FeSc2Mg (P4/mmm) / PBEsol / lowest optical phonon frequency at Γ (imaginary shown as negative) 126.2 1/cm
Lu4CO3 (Cmmm) / SevenNet-0 (machine-learned potential) / lowest optical phonon frequency at Γ (imaginary shown as negative) -144.2 1/cm
CuAg5 (P4/mmm) / MACE-MPA-0 (machine-learned potential) / lowest optical phonon frequency at Γ (imaginary shown as negative) 54.31 1/cm
As2InSe4Cl (C2/m) / PET-OMat-S (machine-learned potential) / lowest optical phonon frequency at Γ (imaginary shown as negative) -65.83 1/cm
Au2BeF4 (I-42m) / PET-MAD-S 1.6 (machine-learned potential) / lowest optical phonon frequency at Γ (imaginary shown as negative) -63.33 1/cm
TiRaLi2Se4 (I-42m) / PBEsol / lowest optical phonon frequency at Γ (imaginary shown as negative) 54.19 1/cm / mean clamped-ion dielectric constant 6.213 / long-wavelength index of refraction (isotropic average) 2.493
AlPt2Lu (Fm-3m) / HSE12s / lowest optical phonon frequency at Γ (imaginary shown as negative) 56.83 1/cm
ZnGeN2 (R-3m) / PET-OMAD-S (machine-learned potential) / lowest optical phonon frequency at Γ (imaginary shown as negative) 95.55 1/cm